Simulation summary

compound, case, method, remark, d_max(C-P) within the adsorbate [Å]
Cu(P(CH3)3)(acac) adsorbed on Al-terminated θ-CuAl2(001), acac: acetylacetonate, rev-vdW-DF2, a bond is so stretched that an adsorbate may be little more than its pieces, 1.84